Computed values

| Crystal | Case | Theory | Remark | lg A at 25 °C (prefactor A in s⁻¹, incl. ZPVE contribution) | log10 rate coefficient (s⁻¹, molecule already at the bond, 400 °C) | log10(r/s⁻¹) for the per-bond rate r at 400 °C and an equilibrium gas pressure of 1 bar | lg A at 400 °C (prefactor A in s⁻¹, incl. ZPVE contribution) | log10 rate coefficient (s⁻¹, molecule already at the bond, 900 °C) | log10(r/s⁻¹) for the per-bond rate r at 900 °C and an equilibrium gas pressure of 1 bar |
|---|---|---|---|---|---|---|---|---|---|
| Si36N22C28H54 model of a-SiCN:H at 39 at% H | reaction Si-H + HF → Si-F + H2 of one molecule with one Si-H bond, for one reaction site picked to give a low-energy transition state, where H bonded to 1 Si is displaced from Si bonded to 1 H, 2 N and 1 C, breaking a 1.5 Å bond | transition-state theory on r²SCAN+rVV10 | not checked against measurements; the glass is a bond-switching model; the highest of 2 saddles; no tunnelling or back reaction | 15.1 | 6.7 | 2.7 | 14.4 | 9.9 | 4.8 |